DFT results

DFT-r2SCAN run on Zr3Ti2N5 (space group C2/m), +4.5% shear strain between [001] and [010] finished: mean distance to the closest neighbouring atom = 2.154 Å, minimum first-shell coordination distance d_min of N = 2.112 Å, longest N bond length in the first coordination shell = 2.354 Å
rVV10 run on ReTiMo₂Te₈ (space group Pmm2), sheared by +3.38% between the [100] and [010] axes finished: mean distance to the closest neighbouring atom = 2.756 Å, minimum first-shell coordination distance d_min of Re = 2.737 Å, longest Re bond length in the first coordination shell = 2.750 Å